Simulation summary

formula; space group; theory; phonon resistivity ρph perpendicular to c at room temperature [μΩ-cm]; 300 K lattice-scattering resistivity along c [μΩ-cm]; electron-phonon coupling constant λ; electron MFP at room temperature [nm]; lab value
β-niobium subnitride; -; PBEsol; 28.69; 22.11; 0.375; 5.935; "Nb2N (phase not stated): resistivity 142 μΩ cm (293 K); Nb2N (β, hexagonal close-packed, P63/mmc): resistivity 142 μΩ cm"
NbW5; P-3m1; r2SCAN; 4.217; 4.394; 0.202; 24.07; -